Computed values

1. TiNb$_{2}$Ir [Ama2]: r2SCAN elastic constant (C11) 406 GPa, elastic constant (C12) 132 GPa, elastic constant (C13) 131 GPa, elastic constant (C22) 330 GPa, elastic constant (C23) 186 GPa, elastic constant (C33) 330 GPa